Simulation summary

Ti2VSi2 (titanium vanadium silicide) (P4/mbm) (uniaxial [110] strain of +1%) was studied in optB86b-vdW, where its mean density of states in a window of roughly ±0.2 eV centred on EF equals 0.565 states/eV per atom. Y2RuSi (yttrium ruthenium silicide) (P4/mmm) was studied in GGA-PBEsol, where its mean density of states in a window of roughly ±0.2 eV centred on EF equals 0.444 states/eV per atom, its ⟨vF⟩ equals 5.460 10⁵ m/s, its Hill-averaged shear modulus GH equals 40.93 GPa, its Young's modulus (Voigt–Reuss–Hill average) equals 108.1 GPa, its elastic stiffness c11 equals 157.1 GPa and its elastic stiffness c12 equals 84.72 GPa. Within r²SCAN, Mo2C (molybdenum carbide) (Pnnm) (constrained to the Nb2C lattice) is found to have a mean density of states in a window of roughly ±0.2 eV centred on EF of 0.625 states/eV per atom, a Drude ħω_p (rms average over x, y and z) of 5.129 eV and a direction-averaged resistivity scaling figure of merit (ρ0λ) of 9.350 10⁻¹⁶ Ω m². Within WC, TiGe2 (titanium germanide) (P6222) is found to have a mean density of states in a window of roughly ±0.2 eV centred on EF of 0.471 states/eV per atom. Within LDA, Mo2Ge (molybdenum germanide) (P-31m) is found to have a mean density of states in a window of roughly ±0.2 eV centred on EF of 0.589 states/eV per atom. Within HSE06, Rh2CuGe (Fm-3m) is found to have a mean density of states in a window of roughly ±0.2 eV centred on EF of 0.280 states/eV per atom and a ⟨vF⟩ of 7.351 10⁵ m/s. Within TPSS, BaY3Pd intermetallic (Pm-3m) (remark: doubtful) is found to have a mean density of states in a window of roughly ±0.2 eV centred on EF of 1.401 states/eV per atom. Within r²SCAN+rVV10, BaMgAg intermetallic (P4/nmm) (remark: doubtful: the average over energy may be far from the value at the Fermi level itself, and can even change the other way) is found to have a mean density of states in a window of roughly ±0.2 eV centred on EF of 0.790 states/eV per atom. Within r²SCAN+SOC, SrScPt2Zn intermetallic (I-4m2) is found to have a mean density of states in a window of roughly ±0.2 eV centred on EF of 0.496 states/eV per atom. CuRh3 intermetallic (I4/mmm) (constrained to the IrRh3 lattice) was studied in GGA-PBEsol, where its mean density of states in a window of roughly ±0.2 eV centred on EF equals 1.252 states/eV per atom, its ⟨vF⟩ equals 2.986 10⁵ m/s, its Drude ħω_p (rms average over x, y and z) equals 5.539 eV, its basal-plane Drude plasma energy ħω_p equals 6.295 eV, its ωp ∥ c equals 3.575 eV and its direction-averaged resistivity scaling figure of merit (ρ0λ) equals 6.360 10⁻¹⁶ Ω m². NiAuIn intermetallic (Imma) (uniaxial [010] strain of +3%) was studied in r²SCAN, where its mean density of states in a window of roughly ±0.2 eV centred on EF equals 0.408 states/eV per atom, its energy difference ΔE with respect to the unstrained lattice equals 3.834 meV/atom and its uniaxial stress (+ tensile, − compressive) equals 2.271 GPa. Within HISS, C2NNbW2 (Amm2) is found to have a mean density of states in a window of roughly ±0.2 eV centred on EF of 0.049 states/eV per atom. Within r²SCAN, LaSeSiY (R3m) is found to have a mean density of states in a window of roughly ±0.2 eV centred on EF of 0.212 states/eV per atom, a ⟨vF⟩ of 3.710 10⁵ m/s, a Drude ħω_p (rms average over x, y and z) of 1.619 eV, a basal-plane Drude plasma energy ħω_p of 1.694 eV, an ωp ∥ c of 1.458 eV and a direction-averaged resistivity scaling figure of merit (ρ0λ) of 84.42 10⁻¹⁶ Ω m². ZrS (zirconium sulfide) (P4/nmm) (+2% (001) biaxial strain, out-of-plane dimension fixed) was studied in HSE03 (remark: doubtful), where its mean density of states in a window of roughly ±0.2 eV centred on EF equals 0.582 states/eV per atom and its ⟨vF⟩ equals 5.301 10⁵ m/s. Within HSE06, dhcp Pd (uniaxial [11-20] strain of +1.6%) is found to have a mean density of states in a window of roughly ±0.2 eV centred on EF of 1.112 states/eV per atom, a ⟨vF⟩ of 4.115 10⁵ m/s, an energy difference ΔE with respect to the unstrained lattice of -16.55 meV/atom and a uniaxial stress (+ tensile, − compressive) of -3.422 GPa. TiPtCu4 (F-43m) was studied in GGA-PBEsol, where its mean density of states in a window of roughly ±0.2 eV centred on EF equals 0.414 states/eV per atom, its Hill-averaged shear modulus GH equals 77.87 GPa, its Young's modulus (Voigt–Reuss–Hill average) equals 206.0 GPa, its elastic stiffness c11 equals 303.3 GPa, its elastic stiffness c12 equals 138.4 GPa and its elastic stiffness c44 equals 74.97 GPa.